Calculated properties

DFT-PBE run on monoclinic RbKLa2Te4 (space group #12) finished: shortest distance between two atoms = 3.248 Å
DFT-PBEsol run on monoclinic Fe3Ni2 (space group #12) finished: shortest distance between two atoms = 2.396 Å
DFT-PBE run on WMoSi4 (space group C2/m) finished: shortest distance between two atoms = 2.605 Å
DFT-PBEsol run on monoclinic In2GaAlP4 (space group #8) finished: shortest distance between two atoms = 2.359 Å
DFT-PBEsol run on monoclinic Ta5Nb (space group #10) finished: shortest distance between two atoms = 2.825 Å
DFT-PBEsol run on AuIn4 (space group C2/m) finished: shortest distance between two atoms = 2.797 Å
DFT-PBE run on monoclinic CoAl2 (space group #10) finished: shortest distance between two atoms = 2.468 Å
DFT-PBE run on baddeleyite-type hafnium(IV) oxide finished: shortest distance between two atoms = 2.052 Å
DFT-PBE run on monoclinic ordered PbSe0.6Te0.4 (space group #12) finished: shortest distance between two atoms = 3.098 Å
DFT-PBE run on monoclinic Na3HF2 (space group #12) finished: shortest distance between two atoms = 2.343 Å
DFT-PBE run on monoclinic ordered Ga0.5Al0.5Sb (space group #8) finished: shortest distance between two atoms = 2.810 Å
DFT-PBEsol run on BaLa2HfO6 (space group P21/c) finished: shortest distance between two atoms = 2.055 Å
DFT-PBEsol run on monoclinic Ti2V2CN (space group #12) finished: shortest distance between two atoms = 1.978 Å
DFT-PBEsol run on monoclinic GaAlS3 (space group #12) finished: shortest distance between two atoms = 2.234 Å
DFT-PBEsol run on monoclinic Sc2InN3 (space group #12) finished: shortest distance between two atoms = 2.189 Å
DFT-PBEsol run on Ga2AlP2As (space group Cm) finished: shortest distance between two atoms = 2.357 Å
DFT-PBEsol run on monoclinic zinc metasilicate (space group #12) finished: shortest distance between two atoms = 1.657 Å
DFT-PBEsol run on monoclinic LuZr (space group #8) finished: shortest distance between two atoms = 3.129 Å
DFT-PBEsol run on monoclinic BaNCSCl (space group #11) finished: shortest distance between two atoms = 1.185 Å
DFT-r2SCAN run on monoclinic In2Ga2AlP5 (space group #8) finished: shortest distance between two atoms = 2.355 Å
DFT-PBEsol run on monoclinic Ir2SbAsS2 (space group #4) finished: shortest distance between two atoms = 2.374 Å
DFT-PBEsol run on beta-gallium sesquioxide finished: shortest distance between two atoms = 1.840 Å
DFT-PBEsol run on monoclinic Sn7S2Se5 (space group #12) finished: shortest distance between two atoms = 2.882 Å
DFT-PBEsol run on monoclinic PtCuAl2 (space group #4) finished: shortest distance between two atoms = 2.516 Å
DFT-PBE run on Sb2STe2 (space group C2/m) finished: shortest distance between two atoms = 2.650 Å
DFT (LDA) run on monoclinic KYAl8 (space group #12) finished: shortest distance between two atoms = 2.525 Å
DFT-PBEsol run on monoclinic Pd2Ni5 (space group #12) finished: shortest distance between two atoms = 2.505 Å
DFT-PBEsol run on Fe2Ni3Al5 (space group C2/m) finished: shortest distance between two atoms = 2.425 Å
DFT-PBE run on Y2Sc2InN5 (space group C2/m) finished: shortest distance between two atoms = 2.243 Å
DFT-r2SCAN run on TaNb4Ru5 (space group C2/m) finished: shortest distance between two atoms = 2.595 Å
DFT-PBE run on monoclinic PdCu5 (space group #12) finished: shortest distance between two atoms = 2.516 Å
DFT-PBE run on monoclinic PdTeSe (space group #12) finished: shortest distance between two atoms = 2.569 Å